DFT results

We ran PET-OMat-S (machine-learned potential) on SnPbSeTe (space group C2) and found that its alloy formation enthalpy from the Pmm2 parent compounds Pb<sub>2</sub>SeTe and Sn<sub>2</sub>SeTe is 1.502 meV atom⁻¹.